Calculated properties

Bi2In4S9 (P-3c1), at 300 K
functional: r2SCAN
a-axis κ_ph within one 100 nm crystallite: 1.2 W/m-K
b-axis κ_ph within one 100 nm crystallite: 1.2 W/m-K
κ_L ∥ c (within one 100 nm grain): 1.3 W/m-K

CdI2-type platinum dioxide
functional: r2SCAN+rVV10
E_form: -0.60 eV/atom
measured: PtO2 (phase not stated): formation enthalpy = -134 kJ/mol (298 K)

trigonal HgGeSe (P3m1), electrons
functional: HSE06 + SOC
Seebeck coefficient (1e+18 cm⁻³ doping, 600 K): -73 μV K⁻¹
Seebeck coefficient (1e+19 cm⁻³ doping, 600 K): -208 μV K⁻¹
Seebeck coefficient (1e+20 cm⁻³ doping, 600 K): -149 μV K⁻¹
Seebeck coefficient (1e+21 cm⁻³ doping, 600 K): -54 μV K⁻¹

orthorhombic BaNiC2 (Amm2), absolute temperature 600 K
functional: r2SCAN
median phonon mean free path for heat conduction: 22 nm
median v_g (heat carriers): 2.7 km s⁻¹
median lifetime of heat-carrying phonons: 7.9 ps

orthorhombic Zr3GaN (Cmcm)
functional: r2SCAN
plasma frequency along the a axis: 5.4 eV
ħω_p,b: 2.2 eV
Drude plasma energy ħω_p in the c direction: 3.2 eV

YSc(AsO4)2 (I-4m2), at 600 K
functional: r2SCAN
median phonon mean free path for heat conduction: 12 nm
median v_g (heat carriers): 3.5 km s⁻¹
median lifetime of heat-carrying phonons: 3.0 ps

Cs2AgTaS4 (Fddd), holes
functional: HSE06 + SOC
Seebeck coefficient (1e+18 cm⁻³ doping, 600 K): 748 μV K⁻¹
Seebeck coefficient (1e+19 cm⁻³ doping, 600 K): 550 μV K⁻¹
Seebeck coefficient (1e+20 cm⁻³ doping, 600 K): 352 μV K⁻¹
Seebeck coefficient (1e+21 cm⁻³ doping, 600 K): 158 μV K⁻¹

GdMnO3 (Pnma)
functional: r2SCAN+U
frequency of the highest phonon mode: 654 cm-1
maximum ω_LO(Γ): 654 cm-1
average phonon wavenumber: 326 cm-1
Debye temperature from the mean phonon frequency: 626 K
largest phonon band gap: 0 cm-1
zero-point vibrational energy (ZPVE): 60.6 meV per atom
measured: Debye temperature = 474 K (calorimetric, approximate, from low-temperature specific heat)

triclinic Sr3Ga3N5 (P-1), holes
functional: r2SCAN + SOC
Seebeck coefficient (1e+18 cm⁻³ doping, 600 K): 698 μV K⁻¹
Seebeck coefficient (1e+19 cm⁻³ doping, 600 K): 500 μV K⁻¹
Seebeck coefficient (1e+20 cm⁻³ doping, 600 K): 304 μV K⁻¹
Seebeck coefficient (1e+21 cm⁻³ doping, 600 K): 126 μV K⁻¹

hexagonal CaAgAs (P-62m)
functional: r2SCAN + SOC
remark: The undoped crystal's own electrons and holes change the coefficient by 10 μV/K or more up to 10¹⁸ per cm³ at 300 K, up to 10¹⁹ at 600 K and up to 10¹⁹ at 900 K, and the second set's often at heavier doping and lower temperature too. Those values hang on the gap, and on giving electrons and holes the same relaxation time. r2SCAN usually makes a gap too narrow. HSE06 gives these bands a gap of 0.07 eV
a-axis Seebeck coefficient α_a (undoped, T = 300 K): 33 μV K⁻¹
a-axis Seebeck coefficient α_a (undoped, T = 600 K): 13 μV K⁻¹
a-axis Seebeck coefficient α_a (undoped, T = 900 K): -5 μV K⁻¹
intrinsic Seebeck coefficient along the c axis at 300 K: 40 μV K⁻¹
intrinsic Seebeck coefficient along the c axis at 600 K: 49 μV K⁻¹
intrinsic Seebeck coefficient along the c axis at 900 K: 56 μV K⁻¹

monoclinic CsNa2Cl3·2H2O (C2/c), electrons
functional: HSE06 + SOC
Seebeck coefficient (1e+18 cm⁻³ doping, 300 K): -382 μV K⁻¹
Seebeck coefficient (1e+19 cm⁻³ doping, 300 K): -193 μV K⁻¹
Seebeck coefficient (1e+20 cm⁻³ doping, 300 K): -59 μV K⁻¹

triclinic KSmHP3O10 (P-1)
functional: r2SCAN
average on-site force constant of K: 27 N/m
average on-site force constant of Sm: 236 N/m
average on-site force constant of H: 190 N/m
average on-site force constant of P: 1036 N/m
average on-site force constant of O: 380 N/m